DFT results

non-crystalline Ta3N5, reaction Ta-N + H2S → Ta-SH + H-N of one molecule with one Ta-N bond, at one 2.01 Å bond picked for a low transition state and as typical, with the attacked Ta bonded to 5 N, and the leaving N to 3 Ta at angles of 101° and 141° to the bond, in the product / r²SCAN+rVV10 (remark: a learned potential made the glass; other bonds change too; the molecule falls apart with no barrier; the attacked bond doesn't fully break) / distance of the departing nitrogen atom from the attacked tantalum atom 2.17 Å / Ta···S separation of the attacked centre and the guest molecule's S 2.58 Å / r(S_mol···H_transferred) 2.44 Å / distance of the transferred hydrogen atom from the leaving nitrogen atom 1.03 Å